Calculated properties

| formula | case | method | remark | BE(W 4f7/2) relative to the Fermi edge with single-line experimental calibration [eV] | ΔBE(W 4f7/2) vs. the substrate peak [eV] |
|---|---|---|---|---|---|
| O-covered W(110) (0.50 ML, threefold sites, 2×1) | surface W atom (bonded to O and 10 W, and to O of the adsorbate; 1.2 Å below the adsorbate-free surface's top heavy atom; one of 2 alike) beside reacted HCOOH (split into CH2O (on W) and O (on W)), surface coverage 0.88 nm⁻² | RPBE ΔSCF on r²SCAN+rVV10 geometries | its lab check passed, but had no case like this; other products may be lower | 31.67 | 0.28 |